formula, symmetry, case, observed, functional, remark, result
hexagonal Sn₂CGe(101̄0) surface, No. 186, 6.8 Å film, -, PBEsol, -, electron work function 4.40 eV
trigonal GeSiCSn, No. 156, "nitrogen-for-carbon substitution, 25% N", -, PBE, -, N(E) within ~0.4 eV of E_F 0.170 states/eV per atom
TiN, I4/mmm, "Sn substituting for Ti, under +2.25% of biaxial strain in the (001) plane, 1 in 16", -, PBE, -, a-axis length 3.071 Å; c lattice constant 4.255 Å; mean distance between the dopant and its 6 nearest neighbours 2.182 Å; atomic volume change ΔΩ/Ω_0 1.030 %
trigonal InB₂N₃, No. 156, -, -, PBEsol, -, a-axis length 2.847 Å; c lattice constant 14.80 Å
orthorhombic hafnium dioxide (HfO₂), No. 61, "(001) facet, 15.3 Å film", -, PBEsol, -, VBM depth below vacuum 7.13 eV
wurtzite aluminium phosphide(101̄0) surface, -, 13.4 Å film, -, MS2, -, CBM depth below vacuum 3.79 eV
trigonal ordered In₀.₂₅Ga₀.₂₅Al₀.₅Sb, No. 156, "neutral indium antisite on the gallium site, 32-atom cell, from the pure elements", -, PET-OMat-S (machine-learned potential), -, E_f 0.09 eV
orthorhombic titanium vanadium oxide TiVO₄(100) surface, No. 65, 9.7 Å film, -, PBE, -, total magnetic moment per atom 0.17 μB/atom
monoclinic ordered Hf₀.₂₅Ti₀.₇₅O₂, No. 8, -, -, PBEsol, -, theoretical largest gap near E_F 2.292 eV; theoretical HOMO-LUMO energy gap ΔE_HL 2.292 eV
HgB2CSi, Pmn21, -, -, LDA, -, heat of formation 0.46 eV/atom
orthorhombic MgPb intermetallic, No. 51, "(001) facet, 10.7 Å film", -, PBEsol, -, E_surf 0.44 J/m^2
rhombohedral magnesium nickel oxide MgNiO₂, No. 166, "neutral magnesium vacancy, 28-atom cell", -, PBE+U, -, theoretical largest gap near E_F 2.730 eV; theoretical HOMO-LUMO energy gap ΔE_HL 0.000 eV
orthorhombic rubidium tin oxide Rb₂SnO₂(100) surface, No. 19, 8.8 Å film, -, r²SCAN+D3(BJ), -, CBM depth below vacuum 0.52 eV
MnNiAl, P63/mmc, "(11-20) surface, 6.2 Å film", -, LDA, -, total magnetic moment per atom 1.15 μB/atom
C49 HfSi2, Cmcm, "Zr substituting for Hf, 10% Zr", -, PBEsol, -, a-axis length 3.656 Å; lattice parameter b 14.40 Å; c lattice constant 3.636 Å; mean distance between the dopant and its 10 nearest neighbours 2.775 Å; atomic volume change ΔΩ/Ω_0 0.258 %
trigonal indium gallium aluminum arsenide InGaAlAs₃(112̄0) surface, No. 156, 4.1 Å film, -, HSE06, -, theoretical smallest direct gap 2.542 eV
CoSbS, P213, "(001) surface, 8.8 Å film", -, PBE, -, CBM depth below vacuum 4.59 eV
monoclinic Li₂MnFeV₂O₈, No. 12, -, -, LDA, doubtful: it includes the strain energy of another functional's geometry, mixing enthalpy with respect to Cmcm LiMnVO₄ and Cmcm LiFeVO₄ 7.620 meV/atom
hexagonal potassium phosphide (K₃P), No. 194, -, -, r²SCAN, -, theoretical E_gap 0.55 eV
α-germanium monotelluride(112̄0) surface, No. 160, 6.2 Å film, "GeTe (R3m): electron affinity 4.2 eV (2e+20 carriers per cm³, from Al-Al2O3-GeTe junction, tunnelling)", PW91, -, CBM depth below vacuum 4.34 eV
orthorhombic TiSnGe₂O₈, No. 65, -, -, PBEsol, -, a-axis length 6.426 Å; lattice parameter b 6.487 Å; c lattice constant 5.964 Å
Mn2AlB2 MAB phase, Cmmm, "(100) surface, 8.6 Å film", -, PBEsol, -, ⟨d_NN⟩ 2.001 Å; geometric slab thickness excluding atomic radii 7.317 Å; smallest interatomic separation 1.745 Å
W2S3Se, Pm, "sheet, 2 layers", -, LDA, -, electron band mass 0.27 mₑ
trigonal NbSi₅C₆, No. 156, -, -, LDA, -, N(E) within ~0.4 eV of E_F 0.202 states/eV per atom
orthorhombic ordered Ge₀.₂₅Si₀.₇₅O₂, No. 65, "neutral silicon vacancy (site 2 of 2), 24-atom cell, from the pure elements", -, AM05, doubtful: it includes the strain energy of another functional's geometry, E_f 13.92 eV
orthorhombic titanium tin sulfide TiSnS₄(110) surface, No. 74, 12.5 Å film, -, RPBE, -, CBM depth below vacuum 5.38 eV
trigonal aluminum antimonide (AlSb), No. 156, "neutral antimony vacancy, under -0.75% of biaxial strain in the (0001) plane, 36-atom cell, Al-rich", -, MACE-MPA-0 (machine-learned potential), -, E_f 2.41 eV
orthorhombic titanium tantalum vanadium silicide Ti₂TaVSi₄, No. 25, -, -, PW91, -, N(E) within ~0.4 eV of E_F 0.583 states/eV per atom
trigonal cadmium zinc oxide CdZn₂O₃, No. 156, -, -, PBEsol, -, a-axis length 3.309 Å; c lattice constant 16.68 Å
CoNiGeSi, Pmn21, "(010) surface, 15.8 Å film", -, r²SCAN, -, electron work function 4.76 eV
trigonal ordered CdSe₀.₅Te₀.₅(112̄0) surface, No. 156, 8.9 Å film, -, HSE06@PBE, -, theoretical E_gap 2.23 eV
Rh2Co4Ni, Imm2, "(100) surface, 5.2 Å film", -, PBE, -, ⟨d_NN⟩ 2.431 Å; geometric slab thickness excluding atomic radii 3.962 Å; smallest interatomic separation 2.373 Å